First-principles data

r²SCAN run on Cu2LiMn5Te8 (#115) finished: K0 = 40 GPa
r²SCAN run on SrCa4Ir (I4/m) finished: G = 12 GPa, elastic modulus (E) = 30 GPa